crystal	space group	system	theory	remark	result
Co5Pt6Ni	Immm	(001) surface, 11.3 Å film	DFT (PBEsol)	-	near-Fermi-level density of states (DOS, window half-width ≈ 0.2 eV) 1.312 states/eV per atom; degree of spin polarisation around EF -61.17 %; maximum local spin moment 2.031 μ_B
ZrYB4	#191	(11-20)-oriented surface, 4.8-Å-thick slab	r2SCAN meta-GGA	-	near-Fermi-level density of states (DOS, window half-width ≈ 0.2 eV) 0.271 states/eV per atom
In3Ga2Te3Se2	I4/mmm	(100) surface, 4.2 Å film	r2SCAN meta-GGA	doubtful	near-Fermi-level density of states (DOS, window half-width ≈ 0.2 eV) 0.330 states/eV per atom
RhSrBaO3	#12	(100)-oriented surface, 19.6-Å-thick slab	HSE12s	-	near-Fermi-level density of states (DOS, window half-width ≈ 0.2 eV) 0.248 states/eV per atom